formula, theory, shear modulus (Hill average) [GPa], Young's modulus (Hill average) [GPa], elastic constant C11 [GPa], elastic constant C12 [GPa], elastic constant C13 [GPa]
wurtzite beryllium telluride, PBE, 40.12, 97.43, 115.0, 32.64, 20.99